r²SCAN+rVV10 predicts that a neutral Ni vacancy (site 2 of 2) in PtNi6Sn in P-6m2 (24-atom cell, from the pure elements) (remark: doubtful: it includes the strain energy of another functional's geometry) has a formation energy E$_f$ of 0.95 eV.
DFT (r2SCAN) gives a neutral Al-on-Ni antisite in Ir2CoNiAl4 in P4/mmm (32-atom cell, from the pure elements) a formation energy E$_f$ of 1.40 eV.
hybrid DFT (HSE06) gives a neutral Sb-on-P antisite defect (Sb$_{P}$) in hexagonal La$_2$Ni$_2$SbP in P-6m2 (24-atom cell, chemical potentials of the pure elements) (remark: doubtful: it includes the strain energy of another functional's geometry) a formation energy E$_f$ of 0.68 eV.
hybrid DFT (HSE06) gives a neutral Ga vacancy (site 3 of 4) in La2NiGa10 in I4/mmm (26-atom cell, from the pure elements) (remark: doubtful: it includes the strain energy of another functional's geometry) a formation energy E$_f$ of 0.69 eV.